Q: What does rev-vdW-DF2 give for a 5-layer stack of BN in Ab Bc Ca Ac Ca stacking (sites labeled bottom to top, uppercase for anions and lowercase for cations) (remark: not checked against measurements)?
A: The in-plane lattice constant held at the single-layer value is 2.509 Å, the areal binding energy per interlayer interface is 21.23 meV Å⁻², the ΔV (top vacuum − bottom vacuum) is 280.0 mV and the P_2D (out of plane, positive upward) is 2.479 pC/m.

Q: What does optB86b-vdW give for a 5-layer stack of WS2 in AbA BcB CaC AbA BaB stacking (sites labeled bottom to top, uppercase for anions and lowercase for cations) (remark: not checked against measurements)?
A: The in-plane lattice constant held at the single-layer value is 3.168 Å, the areal binding energy per interlayer interface is 25.18 meV Å⁻², the ΔV (top vacuum − bottom vacuum) is -173.0 mV and the P_2D (out of plane, positive upward) is -1.532 pC/m.

Q: What does optB86b-vdW give for a 3-layer stack of WSi2N4 in AbBcBbA BcCaCcB CaAbAaC stacking (sites labeled bottom to top, uppercase for anions and lowercase for cations) (remark: not checked against measurements)?
A: The in-plane lattice constant held at the single-layer value is 2.908 Å, the areal binding energy per interlayer interface is 27.48 meV Å⁻², the ΔV (top vacuum − bottom vacuum) is 282.7 mV and the P_2D (out of plane, positive upward) is 2.503 pC/m.

Q: What does rev-vdW-DF2 give for a 3-layer stack of H-MoTe2 in AbA CaC AbA stacking (sites lettered from the bottom, anions in capitals) (remark: not checked against measurements)?
A: The in-plane lattice constant held at the single-layer value is 3.523 Å, the areal binding energy per interlayer interface is 22.70 meV Å⁻², the ΔV (top vacuum − bottom vacuum) is 0.0 mV and the P_2D (out of plane, positive upward) is 0.000 pC/m.

Task: estimate the rev-vdW-DF2 result for 2L MoS2 (R-type, AbA BcB → AbA CaC sliding) (sites labeled bottom to top, uppercase for anions and lowercase for cations) (remark: not checked against measurements).
Answer: in-plane lattice constant held at the single-layer value 3.163 Å, change in the electrostatic potential discontinuity, top-side minus bottom-side vacuum 125.3 mV, switchable 2D polarisation (half the magnitude of the change in vertical dipole per unit area) 0.555 pC/m, 2D elastic coefficient C11 for an individual layer 137.9 N/m and 2D elastic coefficient C12 for an individual layer 32.2 N/m

Task: estimate the r2SCAN result for a CuInP2S6-type monolayer of CuInP2Se6 (relaxed from a polar start, dipole pointing up) (remark: not checked against measurements; another form is lower than the polar one).
Answer: lattice const. 6.447 Å, vertical centre-to-centre distance between the highest and lowest atoms 3.51 Å, P_2D (out of plane, positive upward) 3.390 pC/m and electrostatic potential difference (top vacuum minus bottom vacuum) 0.383 V

Q: What does r²SCAN+rVV10 give for a bilayer of MoSSe (S-Mo-Se from the bottom) on MoSSe (Se-Mo-S from the bottom) sliding from AbA BaB to AbA CbC stacking (sites labeled bottom to top, uppercase for anions and lowercase for cations) (remark: not checked against measurements)?
A: The in-plane lattice constant held at the single-layer value is 3.236 Å, the magnitude of the electrostatic potential step across a lone MoSSe layer on this lattice is 0.741 V, the binding energy between AbA BaB-stacked layers is 21.48 meV Å⁻², the E_barrier for sliding from AbA BaB is 18.37 meV per unit cell, the sliding energy barrier per unit area from AbA BaB stacking is 2.026 meV Å⁻² and the activation barrier Ea along the sliding path from AbA CbC stacking is 9.08 meV per unit cell.

Q: What does r²SCAN+rVV10 give for bilayer HfSe2 in antiparallel alignment as it slides from the AbC AcB to the AbC BaC configuration (under a normal load of 8 GPa, stacking sequence read from the bottom, uppercase = anion) (remark: not checked against measurements)?
A: The in-plane lattice constant held at the single-layer value is 3.748 Å, the change in the electrostatic potential discontinuity, top-side minus bottom-side vacuum is -152.7 mV, the switchable 2D polarisation (half the magnitude of the change in vertical dipole per unit area) is 0.676 pC/m, the activation energy for interlayer sliding is 60.04 meV per unit cell, the activation energy per unit area for layer sliding is 4.934 meV Å⁻² and the maximum interlayer shear stress is 1138 MPa.

Task: estimate the rev-vdW-DF2 result for a 5-layer MoSe2 film in the AbA/BcB/CaC/AbA/BcB configuration (sites labeled bottom to top, uppercase for anions and lowercase for cations) (remark: not checked against measurements).
Answer: in-plane lattice constant held at the single-layer value 3.294 Å, areal binding energy per interlayer interface 22.61 meV Å⁻², ΔV (top vacuum − bottom vacuum) -218.7 mV and P_2D (out of plane, positive upward) -1.936 pC/m

Task: estimate the rev-vdW-DF2 result for a 3-layer stack of InSe in AbbA BccB AbbA stacking (sites labeled bottom to top, uppercase for anions and lowercase for cations) (remark: not checked against measurements).
Answer: in-plane lattice constant held at the single-layer value 4.035 Å, areal binding energy per interlayer interface 15.88 meV Å⁻², ΔV (top vacuum − bottom vacuum) 0.0 mV and P_2D (out of plane, positive upward) 0.000 pC/m

Q: What does r²SCAN+rVV10 give for 2L WSe2 (R-type, AbA BcB → AbA CaC sliding) (under a normal load of 8 GPa, stacking sequence read from the bottom, uppercase = anion) (remark: not checked against measurements)?
A: The in-plane lattice constant held at the single-layer value is 3.303 Å, the change in the electrostatic potential discontinuity, top-side minus bottom-side vacuum is 257.1 mV, the switchable 2D polarisation (half the magnitude of the change in vertical dipole per unit area) is 1.138 pC/m, the activation energy for interlayer sliding is 59.80 meV per unit cell, the activation energy per unit area for layer sliding is 6.328 meV Å⁻² and the maximum interlayer shear stress is 1658 MPa.

Q: What does rev-vdW-DF2 give for a 3-layer stack of MoSi2N4 in AbBcBbA BcCaCcB AbBcBbA stacking (sites labeled bottom to top, uppercase for anions and lowercase for cations) (remark: not checked against measurements)?
A: The in-plane lattice constant held at the single-layer value is 2.903 Å, the areal binding energy per interlayer interface is 22.91 meV Å⁻², the ΔV (top vacuum − bottom vacuum) is 0.0 mV and the P_2D (out of plane, positive upward) is 0.000 pC/m.